Computed values

We ran DFT-LDA on a freestanding sheet of CrSBr (Pmmn, No. 59) (number of layers: 2) and found that its maximum atom-resolved spin moment is 2.712 μ_B.